Simulation summary

r²SCAN gives one impact of a neutral 25 eV Ar atom on hydroxylated m-HfO2(-111) (2.3 terminal + 2.3 bridging OH nm⁻²) (incident along the normal, aimed at a point 0.1 Å from the highest Hf atom, on a line that passes 1.78 Å from O 0.7 Å below the top and 0.10 Å from Hf 1.7 Å below the top, slab at 0 K, at the moment of the greatest force on the projectile) (remark: not checked against measurements; one trajectory, not a mean) a potential energy (relative to the slab at rest and the projectile far away) of 20.35 eV.